DFT results

With r2SCAN+rVV10, we obtain for intermetallic Sc4Sn3 [I-43d, No. 220] a density of 5.37 g/cm³, an energy above competing phases of 17 meV/atom, a cohesive energy of 4.65 eV/atom and a states at Fermi level of 0.18 per eV per atom.
Calculations on intermetallic Y3Cu2Ga3 [Cmcm, No. 63] with r2SCAN yield a density of 6.24 g/cm³, an energy above competing phases of 17 meV/atom, a cohesive energy of 4.19 eV/atom and a states at Fermi level of 0.52 per eV per atom.
With r2SCAN, we obtain for intermetallic Y3Co4 [Immm, No. 71] a density of 6.16 g/cm³, an energy above competing phases of 22 meV/atom, a cohesive energy of 4.57 eV/atom and a states at Fermi level of 0.23 per eV per atom.
Calculations on indium aluminum phosphide (In2AlP3) [I-4m2, No. 119] with r2SCAN yield a density of 4.06 g/cm³, an energy above competing phases of 15 meV/atom and a cohesive energy of 3.58 eV/atom.
With r2SCAN+rVV10, we obtain for NaZr4Se8 [R-3m] a density of 4.97 g/cm³, an energy above competing phases of -2 meV/atom, a cohesive energy of 5.16 eV/atom and a states at Fermi level of 0.36 per eV per atom.
Calculations on Ag12Zn11In12HfSe36 [P1] with r2SCAN+rVV10 yield a density of 5.71 g/cm³, an energy above competing phases of 64 meV/atom and a cohesive energy of 3.25 eV/atom.
With r2SCAN, we obtain for bismuth ruthenium oxide (BiRu2O6) [P-31m, No. 162] a density of 7.31 g/cm³, an energy above competing phases of 30 meV/atom and a cohesive energy of 4.71 eV/atom.
Calculations on Ni2PtCu [P4/mmm] with r2SCAN yield a density of 12.93 g/cm³, an energy above competing phases of 46 meV/atom, a cohesive energy of 4.79 eV/atom and a states at Fermi level of 0.77 per eV per atom.
Calculations on intermetallic RuPdAl2 [P4/mmm, No. 123] with r2SCAN yield a density of 7.95 g/cm³, an energy above competing phases of -11 meV/atom, a cohesive energy of 5.30 eV/atom and a states at Fermi level of 0.19 per eV per atom.
With r2SCAN, we obtain for tantalum arsenide (Ta5As4) [I4/m, No. 87] a density of 12.00 g/cm³, an energy above competing phases of -13 meV/atom, a cohesive energy of 6.29 eV/atom and a states at Fermi level of 0.29 per eV per atom.
Calculations on scheelite GdAsO4 with r2SCAN yield a density of 6.80 g/cm³, an energy above competing phases of -196 meV/atom and a cohesive energy of 5.61 eV/atom.
With r2SCAN+rVV10, we obtain for CrB-type TaB a density of 14.26 g/cm³, an energy above competing phases of -70 meV/atom, a cohesive energy of 8.22 eV/atom and a states at Fermi level of 0.20 per eV per atom. Measurements on it find a density of 14.19 g/cm³ (orthorhombic, theoretical density from lattice).